tetragonal InAgAu(1 0 0) slab (P4/nmm, #129), 8.9 Å thick by LDA (remark: doubtful) -> electronic density of states near the Fermi level (within about 0.2 eV) 0.308 states/eV per atom
rhombohedral Cu<sub>2</sub>NiPd(11-20) slab (R-3m, #166), 3.9 Å thick by r²SCAN -> electronic density of states near the Fermi level (within about 0.2 eV) 0.734 states/eV per atom, spin polarization near the Fermi level -37.14 %, maximum spin magnetic moment on a single atom 0.748 Bohr magnetons
tetragonal ZrScTe (P4/nmm, #129) by HISS -> electronic density of states near the Fermi level (within about 0.2 eV) 0.505 states/eV per atom
SmRu2Si2 (I4/mmm, no. 139), (100) surface plane, 4.2 Å film by LDA -> electronic density of states near the Fermi level (within about 0.2 eV) 3.183 states/eV per atom, spin polarization near the Fermi level 78.02 %, maximum spin magnetic moment on a single atom 5.571 Bohr magnetons
Nb2WMo, (110) film, about 9 Å thick, with Cu for the outermost Mo by r²SCAN -> electronic density of states near the Fermi level (within about 0.2 eV) 0.676 states/eV per atom
AlAuTi, (11-20) thin film, thickness ≈ 9 Å, Ga substituted for the outermost Al by LDA -> electronic density of states near the Fermi level (within about 0.2 eV) 0.956 states/eV per atom
hexagonal Ir<sub>3</sub>Nb (P6<sub>3</sub>/mmc, #194) by TM -> electronic density of states near the Fermi level (within about 0.2 eV) 0.373 states/eV per atom
tetragonal Cu<sub>8</sub>Ni(0 0 1) slab (I4/mmm, #139), 7.1 Å thick by r²SCAN (remark: doubtful) -> electronic density of states near the Fermi level (within about 0.2 eV) 0.359 states/eV per atom
PdSrSb, (11-20) thin film, thickness t ≈ 9 Å (ordered-cell indices), Bi substitution at the outermost Sb sites by BLYP (remark: doubtful) -> electronic density of states near the Fermi level (within about 0.2 eV) 0.677 states/eV per atom
tetragonal AlAu<sub>2</sub>Pd<sub>2</sub> (I4/mmm, #139) by mBEEF -> electronic density of states near the Fermi level (within about 0.2 eV) 0.285 states/eV per atom
cubic AlY<sub>3</sub>(1 1 1) slab (Pm-3m, #221), 8.2 Å thick by LDA -> electronic density of states near the Fermi level (within about 0.2 eV) 1.402 states/eV per atom
monoclinic AuPd<sub>5</sub> (C2/m, #12) by r2SCAN+SOC -> electronic density of states near the Fermi level (within about 0.2 eV) 1.675 states/eV per atom